Simulation summary

HSE06 run on germanium(II) sulfide in P4/nmm, tetragonal finished: calculated band gap energy Eg of the free-standing monolayer = 1.90 eV
HSE06 run on iron tribromide in R-3, rhombohedral finished: calculated band gap energy Eg of the free-standing monolayer = 2.29 eV
HSE06 run on PtGe2Te2S2 in C2/m, monoclinic finished: calculated band gap energy Eg of the free-standing monolayer = 1.51 eV
HSE06 run on W(BO3)2 in C2/m, monoclinic finished: calculated band gap energy Eg of the free-standing monolayer = 3.01 eV
HSE06 run on GaRhCl6 in C2, monoclinic finished: calculated band gap energy Eg of the free-standing monolayer = 3.78 eV
HSE06 run on Bi2MgF12 in P-1, triclinic finished: calculated band gap energy Eg of the free-standing monolayer = 4.94 eV
r2SCAN+rVV10 run on platinum ditelluride in P-3m1, trigonal finished: calculated band gap energy Eg of the free-standing monolayer = 0.78 eV, calculated monolayer direct band gap = 1.34 eV, calculated monolayer bandgap with SOC = 0.40 eV
r2SCAN+rVV10 run on chromium selenide bromide in P3m1, trigonal finished: calculated band gap energy Eg of the free-standing monolayer = 1.90 eV, calculated minimum spin-conserving direct band gap of the monolayer = 2.11 eV
HSE06 run on CoTeCl in C2/m, monoclinic finished: calculated band gap energy Eg of the free-standing monolayer = 2.09 eV
r2SCAN+U+rVV10 run on Mn3Sb2O4I4 in Cmce, orthorhombic finished: calculated band gap energy Eg of the free-standing monolayer = 2.34 eV, calculated monolayer direct band gap = 2.35 eV, calculated monolayer bandgap with SOC = 2.27 eV
r2SCAN+rVV10 run on Ca3Ni in Cmcm, orthorhombic finished: calculated band gap energy Eg of the free-standing monolayer = 0.00 eV
HSE06 run on manganese(II) fluorosulfate in P-3, trigonal finished: calculated band gap energy Eg of the free-standing monolayer = 6.53 eV